Compound & Symmetry & Functional & Result \\
\hline
Ge2 Ir1 Pd1 & Pmc2$_{1}$, orthorhombic & HSE & electronic density of states near the Fermi level (within about 0.2 eV) 0.124 states/eV per atom \\
S4 Se2 V2 Zr1 & P$\bar{3}$m1, trigonal & vdW-DF2 & electronic density of states near the Fermi level (within about 0.2 eV) 0.496 states/eV per atom; spin polarisation near the Fermi level 89.40 %; maximum local spin moment 1.209 μ_B \\